Calculated properties

bare Ru(0001), surface Ru atom (bonded to 9 Ru, and to Hf of the adsorbate; level with the adsorbate-free surface's top heavy atom) beside intact adsorbed HfCp2Cl2, coverage 0.99 per nm² / r²SCAN on r²SCAN+rVV10 geometries (remark: at best metastable, as a reacted form is lower) / Q_Bader of Ru (ground state) -0.30 e / Bader charge of Ru with the core hole (hole charge included) -0.56 e
RuAl(110) (clean surface), surface Ru atom (bonded to 6 Al and 4 Ru, and to O of the adsorbate; 0.1 Å above the adsorbate-free surface's top heavy atom) beside intact adsorbed SOCl2, surface concentration Γ = 1.00 nm⁻² / r²SCAN on r²SCAN+rVV10 geometries (remark: partly dissociated, with a bond stretched by over 18%; at best metastable, as a reacted form is lower) / Q_Bader of Ru (ground state) -1.39 e / Bader charge of Ru with the core hole (hole charge included) -1.30 e